Calculated properties

We ran DFT-r2SCAN on face-centered cubic K (structure optimized with r2SCAN) and found that its ρ₀λ product (constant mean free path approximation) is 23.0 ×10⁻¹⁶ Ω m². When C15 LuIr₂ (structure optimized with r2SCAN) is calculated with DFT-HSE06, the ρ₀λ product (constant mean free path approximation) is 21.7 ×10⁻¹⁶ Ω m². When YAgSb2 (space group P4/nmm) (r2SCAN structure) is calculated with r2SCAN with spin–orbit coupling, the resistivity–mean free path product for transport along a, constant-λ approximation is 20.5 ×10⁻¹⁶ Ω m², the ρ₀λ product along c (constant mean free path approximation) is 108 ×10⁻¹⁶ Ω m² and the ratio λ/⟨σ⟩ of mean free path to direction-averaged conductivity (constant λ) is 28.1 ×10⁻¹⁶ Ω m². We ran DFT-PBEsol on petříčekite (CuSe₂) (geometry optimized at the r²SCAN level, axis convention c < a < b) and found that its resistivity–mean free path product for transport along a, constant-λ approximation is 11.3 ×10⁻¹⁶ Ω m², its (ρ₀λ)_b, constant mean free path is 15.7 ×10⁻¹⁶ Ω m², its ρ₀λ product along c (constant mean free path approximation) is 14.0 ×10⁻¹⁶ Ω m² and its ratio λ/⟨σ⟩ of mean free path to direction-averaged conductivity (constant λ) is 13.4 ×10⁻¹⁶ Ω m². When Heusler Ni₂TaAl (structure optimized with r2SCAN) is calculated with LAK (remark: the lattice has imaginary phonons at 295 K in one or more functionals), the ρ₀λ product (constant mean free path approximation) is 12.1 ×10⁻¹⁶ Ω m². We ran DFT-r2SCAN on LuSi (space group Cmcm, no. 63) (geometry optimized at the r²SCAN level, axis convention c < a < b) and found that its resistivity–mean free path product for transport along a, constant-λ approximation is 46.5 ×10⁻¹⁶ Ω m², its (ρ₀λ)_b, constant mean free path is 31.3 ×10⁻¹⁶ Ω m², its ρ₀λ product along c (constant mean free path approximation) is 7.45 ×10⁻¹⁶ Ω m² and its ratio λ/⟨σ⟩ of mean free path to direction-averaged conductivity (constant λ) is 16.0 ×10⁻¹⁶ Ω m². When ZrNiSi (space group Pnma) (r2SCAN structure, axes b < a < c) is calculated with DFT-PBEsol, the resistivity–mean free path product for transport along a, constant-λ approximation is 101 ×10⁻¹⁶ Ω m², the (ρ₀λ)_b, constant mean free path is 69.7 ×10⁻¹⁶ Ω m², the ρ₀λ product along c (constant mean free path approximation) is 75.0 ×10⁻¹⁶ Ω m² and the ratio λ/⟨σ⟩ of mean free path to direction-averaged conductivity (constant λ) is 79.9 ×10⁻¹⁶ Ω m². We ran DFT-PBEsol on BaAu₅ (space group P6/mmm, no. 191) (structure optimized with r2SCAN) and found that its resistivity–mean free path product for transport along a, constant-λ approximation is 16.5 ×10⁻¹⁶ Ω m², its ρ₀λ product along c (constant mean free path approximation) is 9.41 ×10⁻¹⁶ Ω m² and its ratio λ/⟨σ⟩ of mean free path to direction-averaged conductivity (constant λ) is 13.2 ×10⁻¹⁶ Ω m². We ran DFT-r2SCAN on A15 Nb₃Al (remark: not checked against measurements; the phonons aren't converged; the lattice has imaginary phonons at 295 K in one or more functionals) and found that its ρ₀λ product (constant mean free path approximation) is 7.54 ×10⁻¹⁶ Ω m². We ran LAK on beta-Ca (remark: not checked against measurements; the lattice has imaginary phonons at 295 K in one or more functionals) and found that its ρ₀λ product (constant mean free path approximation) is 10.7 ×10⁻¹⁶ Ω m². We ran DFT-r2SCAN on Y₂Al (space group Pnma, no. 62) (r²SCAN geometry, b < a < c setting) and found that its resistivity–mean free path product for transport along a, constant-λ approximation is 23.2 ×10⁻¹⁶ Ω m², its (ρ₀λ)_b, constant mean free path is 31.8 ×10⁻¹⁶ Ω m², its ρ₀λ product along c (constant mean free path approximation) is 22.0 ×10⁻¹⁶ Ω m² and its ratio λ/⟨σ⟩ of mean free path to direction-averaged conductivity (constant λ) is 25.0 ×10⁻¹⁶ Ω m². We ran DFT-r2SCAN on NbPdSi (space group Pnma, no. 62) (r²SCAN geometry, b < a < c setting) and found that its resistivity–mean free path product for transport along a, constant-λ approximation is 18.3 ×10⁻¹⁶ Ω m², its (ρ₀λ)_b, constant mean free path is 20.7 ×10⁻¹⁶ Ω m², its ρ₀λ product along c (constant mean free path approximation) is 17.5 ×10⁻¹⁶ Ω m² and its ratio λ/⟨σ⟩ of mean free path to direction-averaged conductivity (constant λ) is 18.7 ×10⁻¹⁶ Ω m². When Ca₅Pd₆Ge₆ (space group Im-3m, no. 229) (structure optimized with r2SCAN) is calculated with r2SCAN with spin–orbit coupling, the ρ₀λ product (constant mean free path approximation) is 21.5 ×10⁻¹⁶ Ω m². When Ca₂Os₃B₅ (space group C2, no. 5) (crystal structure from r²SCAN, cell edges b, c, a in order of increasing length) is calculated with LAK, the ratio λ/⟨σ⟩ of mean free path to direction-averaged conductivity (constant λ) is 25.4 ×10⁻¹⁶ Ω m². We ran DFT-PBEsol on Y₃ReB₇ (space group Cmcm, no. 63) (after r2SCAN structural relaxation, unit cell with a < c < b) and found that its resistivity–mean free path product for transport along a, constant-λ approximation is 27.9 ×10⁻¹⁶ Ω m², its (ρ₀λ)_b, constant mean free path is 45.2 ×10⁻¹⁶ Ω m², its ρ₀λ product along c (constant mean free path approximation) is 41.8 ×10⁻¹⁶ Ω m² and its ratio λ/⟨σ⟩ of mean free path to direction-averaged conductivity (constant λ) is 36.6 ×10⁻¹⁶ Ω m². When Nb₂GaC MAX phase (structure optimized with r2SCAN) is calculated with r2SCAN with spin–orbit coupling, the resistivity–mean free path product for transport along a, constant-λ approximation is 10.8 ×10⁻¹⁶ Ω m², the ρ₀λ product along c (constant mean free path approximation) is 25.6 ×10⁻¹⁶ Ω m² and the ratio λ/⟨σ⟩ of mean free path to direction-averaged conductivity (constant λ) is 13.4 ×10⁻¹⁶ Ω m². When Ir₂Si (space group Pnma, no. 62) (r²SCAN geometry, b < a < c setting) is calculated with LAK, the resistivity–mean free path product for transport along a, constant-λ approximation is 16.0 ×10⁻¹⁶ Ω m², the (ρ₀λ)_b, constant mean free path is 15.9 ×10⁻¹⁶ Ω m², the ρ₀λ product along c (constant mean free path approximation) is 24.5 ×10⁻¹⁶ Ω m² and the ratio λ/⟨σ⟩ of mean free path to direction-averaged conductivity (constant λ) is 18.0 ×10⁻¹⁶ Ω m². We ran TASK on WRh₃ (space group P6₃/mmc, no. 194) (remark: not checked against measurements) and found that its resistivity–mean free path product for transport along a, constant-λ approximation is 11.6 ×10⁻¹⁶ Ω m², its ρ₀λ product along c (constant mean free path approximation) is 8.17 ×10⁻¹⁶ Ω m² and its direction-averaged ρ₀λ product (constant mean free path approximation) is 10.2 ×10⁻¹⁶ Ω m². When MoSi2-type Au₂Al (structure optimized with r2SCAN) is calculated with LAK (remark: the lattice has imaginary phonons at 295 K in one or more functionals), the resistivity–mean free path product for transport along a, constant-λ approximation is 10.0 ×10⁻¹⁶ Ω m², the ρ₀λ product along c (constant mean free path approximation) is 14.0 ×10⁻¹⁶ Ω m² and the ratio λ/⟨σ⟩ of mean free path to direction-averaged conductivity (constant λ) is 11.1 ×10⁻¹⁶ Ω m². We ran LAK on B27 TiSi (crystal structure from r²SCAN, cell edges b, c, a in order of increasing length) and found that its resistivity–mean free path product for transport along a, constant-λ approximation is 33.0 ×10⁻¹⁶ Ω m², its (ρ₀λ)_b, constant mean free path is 29.9 ×10⁻¹⁶ Ω m², its ρ₀λ product along c (constant mean free path approximation) is 32.9 ×10⁻¹⁶ Ω m² and its ratio λ/⟨σ⟩ of mean free path to direction-averaged conductivity (constant λ) is 31.8 ×10⁻¹⁶ Ω m². We ran DFT-PBEsol on Li₂AgSn (space group F-43m, no. 216) (remark: not checked against measurements) and found that its ρ₀λ product (constant mean free path approximation) is 11.9 ×10⁻¹⁶ Ω m². When CsAgCl₃ (space group I4/mmm, no. 139) (structure optimized with r2SCAN) is calculated with DFT-r2SCAN (remark: without dispersion, so weakly bound layers or chains may lie too far apart), the resistivity–mean free path product for transport along a, constant-λ approximation is 53.4 ×10⁻¹⁶ Ω m², the ρ₀λ product along c (constant mean free path approximation) is 136 ×10⁻¹⁶ Ω m² and the ratio λ/⟨σ⟩ of mean free path to direction-averaged conductivity (constant λ) is 67.0 ×10⁻¹⁶ Ω m². When Li₂La₂Ge₃ (space group Cmcm, no. 63) (after r2SCAN structural relaxation, unit cell with a < c < b) is calculated with r2SCAN with spin–orbit coupling, the resistivity–mean free path product for transport along a, constant-λ approximation is 63.0 ×10⁻¹⁶ Ω m², the (ρ₀λ)_b, constant mean free path is 180 ×10⁻¹⁶ Ω m², the ρ₀λ product along c (constant mean free path approximation) is 62.8 ×10⁻¹⁶ Ω m² and the ratio λ/⟨σ⟩ of mean free path to direction-averaged conductivity (constant λ) is 80.3 ×10⁻¹⁶ Ω m². When D019 MoRh₃ (structure optimized with r2SCAN) is calculated with DFT-r2SCAN, the resistivity–mean free path product for transport along a, constant-λ approximation is 9.77 ×10⁻¹⁶ Ω m², the ρ₀λ product along c (constant mean free path approximation) is 7.74 ×10⁻¹⁶ Ω m² and the ratio λ/⟨σ⟩ of mean free path to direction-averaged conductivity (constant λ) is 8.99 ×10⁻¹⁶ Ω m². We ran DFT-r2SCAN on Heusler Cu₂TiIn (space group Fm-3m, no. 225) (structure optimized with r2SCAN) and found that its ρ₀λ product (constant mean free path approximation) is 12.4 ×10⁻¹⁶ Ω m². We ran LAK on ZrCu₅ (space group F-43m, no. 216) (structure optimized with r2SCAN) and found that its ρ₀λ product (constant mean free path approximation) is 11.3 ×10⁻¹⁶ Ω m². When CaNiGa₂ (space group Cmcm, no. 63) (after r2SCAN structural relaxation, unit cell with a < c < b) is calculated with DFT-PBEsol, the resistivity–mean free path product for transport along a, constant-λ approximation is 11.8 ×10⁻¹⁶ Ω m², the (ρ₀λ)_b, constant mean free path is 17.9 ×10⁻¹⁶ Ω m², the ρ₀λ product along c (constant mean free path approximation) is 10.2 ×10⁻¹⁶ Ω m² and the ratio λ/⟨σ⟩ of mean free path to direction-averaged conductivity (constant λ) is 12.6 ×10⁻¹⁶ Ω m². We ran DFT-r2SCAN on BaAu (space group Pnma, no. 62) (crystal structure from r²SCAN, cell edges b, c, a in order of increasing length) and found that its resistivity–mean free path product for transport along a, constant-λ approximation is 29.4 ×10⁻¹⁶ Ω m², its (ρ₀λ)_b, constant mean free path is 20.5 ×10⁻¹⁶ Ω m², its ρ₀λ product along c (constant mean free path approximation) is 29.2 ×10⁻¹⁶ Ω m² and its ratio λ/⟨σ⟩ of mean free path to direction-averaged conductivity (constant λ) is 25.6 ×10⁻¹⁶ Ω m². We ran RPBE on RhTe (space group P6₃/mmc, no. 194) (remark: not checked against measurements) and found that its resistivity–mean free path product for transport along a, constant-λ approximation is 11.5 ×10⁻¹⁶ Ω m², its ρ₀λ product along c (constant mean free path approximation) is 7.87 ×10⁻¹⁶ Ω m² and its direction-averaged ρ₀λ product (constant mean free path approximation) is 9.96 ×10⁻¹⁶ Ω m². When Co₂Al₉ (space group P2₁/c, no. 14) (crystal structure from r²SCAN, cell edges a, b, c in order of increasing length) is calculated with DFT-HSE06, the ratio λ/⟨σ⟩ of mean free path to direction-averaged conductivity (constant λ) is 27.4 ×10⁻¹⁶ Ω m². When Ta₂NiS₅ (space group Cmcm, no. 63) (crystal structure from r²SCAN, cell edges a, b, c in order of increasing length) is calculated with DFT-r2SCAN (remark: without dispersion, so weakly bound layers or chains may lie too far apart; its Fermi surface is small, so slight doping could change this greatly; it has a gap, or nearly one, in some functional, so may be no metal), the resistivity–mean free path product for transport along a, constant-λ approximation is 145 ×10⁻¹⁶ Ω m², the (ρ₀λ)_b, constant mean free path is 3080 ×10⁻¹⁶ Ω m², the ρ₀λ product along c (constant mean free path approximation) is 826 ×10⁻¹⁶ Ω m² and the ratio λ/⟨σ⟩ of mean free path to direction-averaged conductivity (constant λ) is 356 ×10⁻¹⁶ Ω m². When HfRh₃B (space group Pm-3m, no. 221) (structure optimized with r2SCAN) is calculated with LAK (remark: its Fermi surface is small, so slight doping could change this greatly; it has a gap, or nearly one, in some functional, so may be no metal), the ρ₀λ product (constant mean free path approximation) is 735 ×10⁻¹⁶ Ω m².